Relaxed structures from a DFT study of Cd on Ta's site in Ta2O5 (C2/c)

They can include metastable forms and reference structures, such as a clean host or a free molecule. Learned potentials proposed many of the starting structures, and made any amorphous part.

A periodic cell (CdO50Ta19, charge +2, atomic moments summing to 0.9 μB), relaxed in r2SCAN with forces of up to 1.16 eV/Å left:
70
Lattice="6.4114 -7.3006 0.0282 -7.7548 -2.4335 5.341 -5.068 -7.3006 -5.3974" pbc="T T T"
Ta -0.815 -13.567 -4.079
Ta -3.52 -10.865 -4.077
O -5.593 -6.997 -4.137
Cd -3.576 -6.417 -3.904
O -1.721 -10.121 -3.401
O -1.854 -14.997 -3.321
O 1.648 -11.887 -3.191
O -4.208 -9.389 -2.948
O -7.146 -10.014 -2.586
O -0.806 -7.573 -2.565
O -0.813 -12.487 -2.533
O -3.277 -11.755 -2.1
O 3.156 -9.446 -2.022
O -3.268 -6.968 -1.767
Ta -7.828 -8.541 -1.458
Ta -1.344 -10.954 -1.45
O 0.423 -10.242 -1.353
O -6.069 -7.823 -1.366
Ta -1.448 -6.099 -1.434
Ta -4.144 -13.164 -1.307
O -6.032 -12.793 -1.325
Ta -4.279 -8.538 -1.298
O 0.341 -5.367 -1.332
Ta 2.112 -6.032 -1.245
Ta 2.199 -10.811 -1.007
O -8.773 -11.941 -0.775
O -2.642 -14.358 -0.661
O -2.418 -9.425 -0.711
O 3.98 -6.913 -0.687
O -2.441 -4.491 -0.673
O -4.926 -5.196 -0.28
O 1.414 -2.783 -0.319
O -4.916 -10.072 -0.208
O 1.481 -7.517 -0.074
O -1.517 -11.961 0.077
O -7.792 -9.473 0.112
O -1.427 -2.151 0.104
O -1.397 -7.015 0.201
O -7.572 -14.284 0.303
O -10.211 -10.302 0.435
O 2.568 -5.128 0.62
O -4.019 -12.607 0.655
O -3.951 -7.711 0.704
O -3.975 -2.76 0.661
O -6.305 -13.881 0.889
Ta -8.507 -10.963 1.193
Ta -2.104 -8.536 1.201
O -6.776 -6.843 1.245
Ta -1.932 -3.637 1.217
O -6.709 -11.621 1.321
O -0.34 -9.309 1.3
Ta -5.029 -6.161 1.313
Ta -8.574 -6.134 1.278
Ta -4.956 -10.917 1.432
O -0.222 -4.372 1.377
Ta 1.342 -8.464 1.512
O -2.992 -5.234 1.936
O -3.114 -10.11 1.998
O -9.546 -7.581 2.076
O -5.518 -4.639 2.405
O -5.632 -9.457 2.526
O 0.693 -7.067 2.664
O -8.476 -5.09 2.785
O -2.082 -7.689 2.866
O -4.57 -6.963 3.307
O -4.596 -2.131 3.298
Ta -2.748 -6.026 3.669
Ta -2.699 -10.858 3.901
O -0.93 -10.204 3.988
Ta -5.586 -3.678 4.018
